Within DFT-PBE, LaLuO3 in P3m1 is found to have a ΔEf of -3.4 eV per atom.
ordered IrNi3Ge0.5Si1.5 in Pm, monoclinic was studied in DFT (LDA) (remark: doubtful: it includes the strain energy of another functional's geometry), where its ΔEf equals -0.5 eV per atom.
LaTi2BiO6 in Cm was studied in DFT (r2SCAN) (remark: doubtful: it includes the strain energy of another functional's geometry), where its ΔEf equals -2.9 eV per atom.
Pb2ZrSnO6 in P4mm was studied in DFT-PBE, where its ΔEf equals -1.9 eV per atom.
Within DFT-PBEsol, BaSrAl8 in Cmmm is found to have a ΔEf of -0.3 eV per atom.
Ni3IrSi2 in P-3m1, trigonal was studied in PET-OMat-S (machine-learned potential), where its ΔEf equals -0.5 eV per atom.
Within WC, Ga2AlN3 in P3m1, trigonal (remark: doubtful: it includes the strain energy of another functional's geometry) is found to have a ΔEf of -1.1 eV per atom.
Within DFT (LDA), AlSc2YN4 in P1, triclinic is found to have a ΔEf of -2.2 eV per atom.
ordered Ge0.75Si0.25 in R3m, rhombohedral was studied in PET-OMat-S (machine-learned potential), where its ΔEf equals 0.0 eV per atom.
ordered In0.2Ga0.6Al0.2As in Imm2, orthorhombic was studied in DFT-PBE, where its ΔEf equals -0.3 eV per atom.
Within PET-OMat-S (machine-learned potential), WVN2 in P-3m1, trigonal is found to have a ΔEf of -0.7 eV per atom.
Within DFT-PBEsol, NbTaO5 in Pm, monoclinic (remark: doubtful: it includes the strain energy of another functional's geometry) is found to have a ΔEf of -2.9 eV per atom.
Within DFT-PBE, NaGe2 in P-3m1, trigonal is found to have a ΔEf of 0.0 eV per atom.
CsRbPb2I6 in P4/mmm was studied in PBE+D3(BJ) (remark: doubtful: it includes the strain energy of another functional's geometry), where its ΔEf equals -1.3 eV per atom.
Within LAK, SiGe5N8 in Pm (remark: doubtful: it includes the strain energy of another functional's geometry) is found to have a ΔEf of -0.3 eV per atom.
Within optB86b-vdW, Ti4Zr3N7 in C2/m, monoclinic (remark: doubtful: it includes the strain energy of another functional's geometry) is found to have a ΔEf of -1.9 eV per atom.